With PBEsol on r2SCAN+rVV10 geometries, we obtain for a Pca2_1 Hf0.5Zr0.5O2 (001) slab in vacuum (6 cation layers) (P along c, Hf/Zr alternating planes, 1×2, +P face capped with 2 OH⁻ and −P face with 2 H⁺, 1×Ba_Hf and 1×V_O per 53 Å² cell, dopants in the topmost cation layer at the H⁺-capped −P face) (remark: not checked against measurements; sensitive to the arrangement of H) a change in the vacuum level difference across the slab relative to the undoped slab (positively polarised face minus negatively polarised face) of -0.51 eV.
With r2SCAN on r2SCAN+rVV10 geometries, we obtain for a free-standing (-111) film of 6 cation layers cut from monoclinic (P21/c) HfO2 (bare, doped with 2 N for O and 1 O vacancy per 44 Å² cell, dopants in the second cation layer) (remark: not checked against measurements; includes a move of the O vacancy to the surface) a Δ(E_vac,near − E_vac,far) on doping (faces near to and far from the dopants) of -0.55 eV.
With LDA on r2SCAN+rVV10 geometries, we obtain for a Pca2_1 HfO2 (111) slab in vacuum (6 cation layers) (polar axis c, with 1 × (OH⁻ added on the positive face and H⁺ added on the negative face), doped with 1 Ti for Hf per 45 Å² cell, dopants in the outermost cation layer at the polarization's negative face) (remark: not checked against measurements; sensitive to the arrangement of H) a change in the vacuum level difference across the slab relative to the undoped slab (positively polarised face minus negatively polarised face) of -0.10 eV.
With r2SCAN+rVV10, we obtain for a Pca2_1 ZrO2 (001) slab in vacuum (6 cation layers) (P along c, 1×2 supercell, 2 × (OH⁻ on the P+ face, H⁺ on the P− face), 1 Hf_Zr per 53 Å² cell, dopants in the central layers) (remark: not checked against measurements; sensitive to the arrangement of H; its sign can depend on which middle layer the dopants took) a change in the vacuum level difference across the slab relative to the undoped slab (positively polarised face minus negatively polarised face) of 0.01 eV.
With LDA on r2SCAN+rVV10 geometries, we obtain for a Pca2_1 Hf0.5Zr0.5O2 (001) slab in vacuum (6 cation layers) (polar axis c, Hf and Zr in alternate planes, 1×2 cell, with 2 × (OH⁻ added on the positive face and H⁺ added on the negative face), doped with 1 La for Hf and 1 F for O per 53 Å² cell, dopants in the outermost cation layer at the polarization's negative face) (remark: not checked against measurements; sensitive to the arrangement of H) a change in the vacuum level difference across the slab relative to the undoped slab (positively polarised face minus negatively polarised face) of -0.01 eV.
Calculations on a freestanding (-111)-oriented monoclinic HfO2 (P21/c) thin film with a thickness of 6 cation layers (2 H2O adsorbed per face, 2 Al for Hf and 1 O vacancy per 44 Å² cell, dopants in the outermost cation layer) with PBEsol on r2SCAN+rVV10 geometries (remark: not checked against measurements; includes a lasting rearrangement of the host; sensitive to the arrangement of H) yield a Δ(E_vac,near − E_vac,far) on doping (faces near to and far from the dopants) of -0.78 eV.
Calculations on a freestanding (001)-oriented monoclinic Hf0.5Zr0.5O2 (P21/c) thin film with a thickness of 6 cation layers (Hf and Zr in alternate planes, 2×1 cell, bare, doped with 1 Si for Hf per 53 Å² cell, dopants in the middle layers) with LDA on r2SCAN+rVV10 geometries (remark: not checked against measurements; its sign can depend on which middle layer the dopants took) yield a change with doping in E_vac(high) − E_vac(low), with high and low denoting the faces as ranked before doping of -0.04 eV.
Calculations on a free-standing (101) film of 6 cation layers cut from tetragonal (P42/nmc) Hf0.5Zr0.5O2 (indexed on a 3.6 × 3.6 × 5.2 Å cell, Hf and Zr in alternate planes, with 2 H2O taken up on each face, doped with 1 Sr for Hf and 1 O vacancy per 45 Å² cell, dopants in the second cation layer at the face with the higher vacuum level before doping) with r2SCAN on r2SCAN+rVV10 geometries (remark: not checked against measurements; includes a lasting rearrangement of the host; sensitive to the arrangement of H) yield a change with doping in E_vac(high) − E_vac(low), with high and low denoting the faces as ranked before doping of -1.54 eV.
With r2SCAN+rVV10, we obtain for a vacuum-separated HfO2 (101) slab containing 6 cation planes and constructed from the tetragonal structure (space group P42/nmc) (3.6 × 3.6 × 5.2 Å indexing cell, 2 H2O per face, 2 Hf replaced by Gd and 1 missing O per 45 Å² cell, dopants in the middle layers) (remark: not checked against measurements; the doped film is only metastable; sensitive to the arrangement of H; its sign can depend on which middle layer the dopants took) a change with doping in E_vac(high) − E_vac(low), with high and low denoting the faces as ranked before doping of 0.83 eV.
With LDA on r2SCAN+rVV10 geometries, we obtain for a freestanding (-111)-oriented monoclinic ZrO2 (P21/c) thin film with a thickness of 6 cation layers (2 H2O adsorbed on each face and 2 Gd for Zr with 1 V_O, all per 44 Å² cell, dopants in the subsurface (second) cation layer) (remark: not checked against measurements; sensitive to the arrangement of H) a Δ(E_vac,near − E_vac,far) on doping (faces near to and far from the dopants) of -0.40 eV.
Calculations on a freestanding (001)-oriented monoclinic Hf0.5Zr0.5O2 (P21/c) thin film with a thickness of 6 cation layers (Hf/Zr alternating planes, 2×1 cell, bare surfaces, 2 Gd_Hf and 1 V_O per 53 Å² cell, dopants in the central layers) with PBEsol on r2SCAN+rVV10 geometries (remark: not checked against measurements; its sign can depend on which middle layer the dopants took) yield a change with doping in E_vac(high) − E_vac(low), with high and low denoting the faces as ranked before doping of -0.54 eV.
Calculations on a free-standing (111) film of 6 cation layers cut from polar orthorhombic (Pca21) HfO2 (polar axis c, with 1 × (OH⁻ added on the positive face and H⁺ added on the negative face), doped with 2 La for Hf and 1 O vacancy per 45 Å² cell, dopants in the outermost cation layer at the polarization's negative face) with PBEsol on r2SCAN+rVV10 geometries (remark: not checked against measurements; includes a lasting rearrangement of the host; sensitive to the arrangement of H) yield a change in the vacuum level difference across the slab relative to the undoped slab (positively polarised face minus negatively polarised face) of 0.65 eV.